Simulation summary

Compound  Symmetry  Method  Remark  E_f [eV/atom]
Mg5In4Al  P4/mmm  r2SCAN+SOC  doubtful: it includes the strain energy of another functional's geometry  -0.10